DFT results

Q: What does DFT (r2SCAN) give for the (101̄2) face of Ti₂MoC₂N [P6₃/mmc]?
A: The work function is 4.2 eV.

Q: What does DFT (r2SCAN) give for the (101̄0) face of rhodium hydride (Rh₂H₃) [R3̄c]?
A: The work function is 5.0 eV.

Experimentally, NbN (phase not stated) has a work function of 3.92 eV.
Task: estimate the DFT (PBEsol) result for the (101̄1) face of NbN (niobium(III) nitride) [R3̄m].
Answer: work function 3.7 eV

Task: estimate the DFT (r2SCAN) result for the (201) face of indium sulfide (In₃S₄) [C2/m].
Answer: work function 4.1 eV

Q: What does DFT (r2SCAN) give for the (101̄0) face of barium strontium vanadium oxide (BaSrV₂O₆) [P6₃/mmc]?
A: The work function is 2.5 eV.

Task: estimate the DFT (r2SCAN) result for the (101̄2) face of scandium tungsten carbide (ScWC₂) [P6₃/mmc] (another cut).
Answer: work function 4.1 eV

Task: estimate the DFT (r2SCAN) result for the (101̄0) face of iridium boride (Ir₂B) [P6₃/mmc].
Answer: work function 5.4 eV

Q: What does r²SCAN+rVV10 give for the (100) face of SnPo [Fm3̄m]?
A: The work function is 4.0 eV.

Q: What does DFT (r2SCAN) give for the (110) face of zirconium niobium nitride (ZrNb₁₀N) [P4/nmm]?
A: The work function is 4.4 eV.

Task: estimate the DFT (r2SCAN) result for the (203) face of tantalum tungsten silicide (TaWSi₄) [P4/nmm].
Answer: work function 5.0 eV

Q: What does DFT (r2SCAN) give for the (110) face of Ca₄Nd₂Sn₂CO [P4/mmm]?
A: The work function is 2.0 eV.

Task: estimate the DFT (r2SCAN) result for the (201̄) face of intermetallic Zr₈Tc [C2/m].
Answer: work function 3.8 eV

Task: estimate the DFT (r2SCAN) result for the (202̄5) face of intermetallic Hf₆Al₇ [R3̄m].
Answer: work function 3.8 eV

Q: What does DFT (r2SCAN) give for the (210) face of intermetallic WTc [P4₂/mmc]?
A: The work function is 4.5 eV.

Q: What does DFT (PBEsol) give for the (101) face of hafnium copper silicide (HfCuSi) [Pnma]?
A: The work function is 4.6 eV.

Q: What does r²SCAN+rVV10 give for the (011̄1) face of silver telluride (AgTe₂) [P3̄m1]?
A: The work function is 4.6 eV.

Q: What does r²SCAN+rVV10 give for the (0001) face of CuTe₂ (copper ditelluride) [P3̄m1]?
A: The work function is 5.0 eV.

Q: What does DFT (r2SCAN) give for the (100) face of Ag₃Ge₅P₆ [I4̄3m]?
A: The work function is 4.7 eV.

Task: estimate the DFT (r2SCAN) result for the (221) surface of Hf6InSb [Pm-3].
Answer: work function 3.7 eV

Q: What does DFT (r2SCAN) give for the (30-32) surface of Cu6ZnGe2 [P-62m]?
A: The work function is 4.5 eV.

Task: estimate the DFT (r2SCAN) result for the (010) face of Sc₅GeSe₅ [C2/m].
Answer: work function 3.8 eV

Q: What does r²SCAN+rVV10 give for the (110) face of CoAsTe [Pmn2₁] (no spin)?
A: The work function is 4.8 eV.

Q: What does DFT (r2SCAN) give for the (101) face of intermetallic ScMnRh₂ [P4/mmm]?
A: The work function is 4.0 eV.

Task: estimate the DFT (PBEsol) result for the (010) surface of YZrRh [Pnma].
Answer: work function 3.5 eV

Q: What does r²SCAN+rVV10 give for the (100) face of strontium zinc antimonide (SrZn₂Sb₂) [P4/nmm]?
A: The work function is 4.0 eV.

Task: estimate the DFT (r2SCAN) result for the (10-10) surface of Cu9Zn7Ga2 [P-31m].
Answer: work function 4.7 eV

Task: estimate the DFT (r2SCAN) result for the (100) face of intermetallic LaGa₆ [P4/mmm].
Answer: work function 3.9 eV

Task: estimate the DFT (r2SCAN) result for the (001) face of intermetallic LiHg₂Cd₄Ga [I4/mcm].
Answer: work function 3.8 eV

Q: What does DFT (r2SCAN) give for the (101̄2) face of scandium zirconium tantalum nitride (ScZrTa₂N₄) [P3̄m1]?
A: The work function is 3.7 eV.

Task: estimate the DFT (r2SCAN) result for the (310) face of strontium indium gallium arsenide (Sr₃In₄Ga₂As₆) [C2/c].
Answer: work function 3.4 eV

Q: What does DFT (r2SCAN) give for the (101) face of ScAsS [P4/nmm]?
A: The work function is 5.2 eV.

Task: estimate the DFT (r2SCAN) result for the (110) face of ruthenium aluminum germanide (Ru₂AlGe) [Fm3̄m].
Answer: work function 4.7 eV